Compound; Case; Functional; Remark; Adsorbate-induced vacuum level shift relative to the adsorbate-free surface [eV]
bare monoclinic HfO2(-111); intact adsorbed MoO2Cl2, coverage 0.76 per nm²; r²SCAN on r²SCAN+rVV10 geometries; -; 0.70
NH2- and NH-covered beta-phase Si3N4(0001) (6.0 and 6.0 per nm², respectively); adsorbed product of the step N-H* + N-SiCl3* → (N)2SiCl2* + HCl (earlier: SiCl4 binds at N-H and loses Cl as HCl), coverage 0.67 per nm²; r²SCAN on r²SCAN+rVV10 geometries; the product may have lower forms; 0.51